Computed values

r²SCAN gives a Ga atom (bonded to 4 O; 3.83 Å from the defect) at an O vacancy (charge 0; the missing O was bonded to 2 In, 1 Ga and 1 Zn; nearest metals In at 1.4 Å, Ga at 1.6 Å, In at 2.5 Å, Zn at 2.6 Å and Ga at 3.7 Å) in amorphous In-Ga-Zn oxide (In:Ga:Zn = 1:3:2) (remark: such values missed their lab check; a learned potential made the glass) a C_Q(⁷¹Ga) of 17.9 MHz and a quadrupolar asymmetry parameter ηQ of 0.46.
r²SCAN gives a Ga atom (bonded to 4 O; 3.98 Å from the defect) at interstitial H (charge +1; as a hydroxyl; nearest metals Zn at 2.3 Å, Zn at 2.6 Å, Zn at 2.6 Å, Zn at 2.7 Å and Ga at 2.8 Å) in amorphous InGaZnO4 (remark: such values missed their lab check; a learned potential made the glass) a C_Q(⁷¹Ga) of -28.8 MHz and a quadrupolar asymmetry parameter ηQ of 0.80.
HSE06 on r²SCAN geometries gives a Ga atom (bonded to 5 O; 3.97 Å from the defect) at an O vacancy holding two H (charge 0; as two H on metals; the missing O was bonded to 1 In and 2 Ga; nearest metals Ga at 1.8 Å, In at 2.1 Å, Ga at 2.5 Å, Zn at 3.3 Å and Ga at 3.4 Å) in amorphous 2:3:1 indium-gallium-zinc oxide (remark: such values missed their lab check; a learned potential made the glass) a C_Q(⁷¹Ga) of 16.0 MHz.
LAK on r²SCAN geometries gives a Ga atom (bonded to 5 O; 3.75 Å from the defect) at an O vacancy holding one H (charge +1; as H on metal; the missing O was bonded to 3 Ga; nearest metals Ga at 1.8 Å, Ga at 2.0 Å, Ga at 2.3 Å, Ga at 3.1 Å and Ga at 3.2 Å) in a-Ga₂O₃ (remark: such values missed their lab check; a learned potential made the glass; the sign means little, as η is near 1) a C_Q(⁷¹Ga) of 19.9 MHz.
r²SCAN predicts that a Ga atom (bonded to 4 O; 1.87 Å from the defect) at an O vacancy (charge +2; the missing O was bonded to 1 In and 2 Ga; nearest metals Ga at 1.9 Å, In at 2.5 Å, Ga at 2.7 Å, In at 3.4 Å and Ga at 3.5 Å) in amorphous InGaO_x (In/Ga = 1/1) (remark: such values missed their lab check; a learned potential made the glass; includes a lasting rearrangement of the glass) has a C_Q(⁷¹Ga) of 16.0 MHz and a quadrupolar asymmetry parameter ηQ of 0.86.
r²SCAN gives a Ga atom (neighbours O at 1.81, 1.85, 1.86 and 1.86 Å; nearest metal Ga at 3.15 Å; 3.82 Å from the defect) at an O vacancy (charge +2; the missing O was bonded to 3 In and 1 Ga; nearest metals In at 2.4 Å, In at 2.4 Å, In at 2.7 Å, Ga at 3.0 Å and Ga at 3.5 Å) in amorphous InGaO_x (In/Ga = 3/1) (remark: such values missed their lab check; a learned potential made the glass; includes a lasting rearrangement of the glass) a C_Q(⁷¹Ga) of -10.4 MHz and a quadrupolar asymmetry parameter ηQ of 0.73.
HSE06 on r²SCAN geometries gives a Ga atom (bonded to 5 O; 3.45 Å from the defect) at an O vacancy (charge +2; the missing O was bonded to 1 In and 2 Ga; nearest metals In at 2.2 Å, Ga at 2.7 Å, Ga at 2.8 Å, In at 3.3 Å and Ga at 3.5 Å) in amorphous In-Ga-Zn oxide (In:Ga:Zn = 1:4:1) (remark: such values missed their lab check; a learned potential made the glass) a C_Q(⁷¹Ga) of 16.2 MHz.
HSE06 on r²SCAN geometries gives a Ga atom (bonded to 4 O; 3.73 Å from the defect) at interstitial H (charge -1; as a hydroxyl; nearest metals Ga at 2.2 Å, Ga at 2.4 Å, Zn at 2.4 Å, Zn at 2.6 Å and Zn at 2.7 Å) in amorphous GaZnO_x (Ga/Zn = 1/1) (remark: such values missed their lab check; a learned potential made the glass; metals trap two of the electrons, and in HSE06 such forms are almost never as stable as charge +1; includes a lasting rearrangement of the glass) a C_Q(⁷¹Ga) of 21.0 MHz.
LAK on r²SCAN geometries gives a Ga atom (bonded to 4 O at 1.80 to 1.91 Å) in amorphous 4:1:1 indium-gallium-zinc oxide (no defects, quench #1) (remark: such values missed their lab check; a learned potential made the glass) a C_Q(⁷¹Ga) of 24.4 MHz.
r²SCAN predicts that a Ga atom (bonded to 4 O at 1.84 to 1.89 Å) (the lower in coupling of 2 such) in amorphous 2:2:1 indium-gallium-zinc oxide (no defects, quench #4) (remark: such values missed their lab check; a learned potential made the glass; the sign means little, as η is near 1) has a C_Q(⁷¹Ga) of -17.1 MHz and a quadrupolar asymmetry parameter ηQ of 0.98.
LAK on r²SCAN geometries gives a Ga atom (bonded to 6 O at 1.85 to 2.31 Å) in amorphous InGaO_x (In/Ga = 1/5) (no defects, quench #2) (remark: such values missed their lab check; a learned potential made the glass) a C_Q(⁷¹Ga) of 27.5 MHz.
r²SCAN gives a Ga atom (neighbours O at 1.82, 1.87 and 1.88 Å; H at 1.56 Å; nearest metal Zn at 2.91 Å; 1.56 Å from the defect) at interstitial H (charge -1; as H on metal; nearest metals Ga at 1.6 Å, Zn at 2.1 Å, In at 3.1 Å, Zn at 3.2 Å and In at 3.3 Å) in amorphous In-Ga-Zn oxide (In:Ga:Zn = 3:1:2) (remark: such values missed their lab check; a learned potential made the glass; usually not the lowest form at this charge; includes a lasting rearrangement of the glass) a C_Q(⁷¹Ga) of -27.7 MHz and a quadrupolar asymmetry parameter ηQ of 0.06.